Compound	Symmetry	Method	Shear sound speed (polycrystalline) [km s⁻¹]	θD from elastic constants [K]
Tl2AuCuO2	C2/m	DFT-r2SCAN	0.754	90.72
orthorhombic Sn2GeSiO8	Cmm2	DFT-PBEsol	4.319	657.5